DFT results

compound & system & theory & remark & reaction barrier measured from the molecule's most stable state beside the bond [eV] \\
\hline
vitreous Ta₂O₅ & reaction Ta-O + H2O → Ta-OH + H-O of one molecule with one Ta-O bond, for one 1.92 Å Ta–O bond selected for low product energy, attacked Ta coordinated by 6 O, leaving O by 2 Ta, Ta–O–Ta angle 143° & PBE0-D3(BJ) on r2SCAN+rVV10 geometries & barely checked against measurements; a learned potential made the glass; other bonds change too; probably about 0.2 eV too low, to judge by coupled cluster on molecules; the search is unsure in glasses with a metal; includes the molecule's move from another atom, where it may react more easily; the attacked bond doesn't fully break & 1.19 \\